[r2SCAN+rVV10] B6H10 [#36]: B–H nearest-neighbor distance = 1.18 Å
[r2SCAN+rVV10] Sr2EuTe3 [#164]: Eu–Te nearest-neighbor distance = 3.28 Å, Sr–Te nearest-neighbor distance = 3.32 Å
[r2SCAN+U] Fr2PuBr6 [#225]: Pu–Br nearest-neighbor distance = 2.76 Å, Fr–Br nearest-neighbor distance = 3.99 Å
[DFT-r2SCAN] RbNa2PbF8 [#10]: shortest F–F distance = 1.95 Å, Pb–F nearest-neighbor distance = 2.07 Å, Na–F nearest-neighbor distance = 2.24 Å, Rb–F nearest-neighbor distance = 2.79 Å